When Co3PdTe8 (C2/m, no. 12) is calculated with WC (remark: doubtful: it includes the strain energy of another functional's geometry), the formation energy is -0.13 eV/atom.
When Fe2Co2Cu5Au3 (Cm) is calculated with PET-OMat-S (machine-learned potential), the shear modulus (Hill average) is 41.21 GPa, the Young's modulus (Hill average) is 112.9 GPa, the Poisson's ratio (Hill average) is 0.369, the longitudinal speed of sound in a polycrystal is 4.116 km/s, the transverse speed of sound in a polycrystal is 1.872 km/s and the elastic Debye temperature is 264.6 K.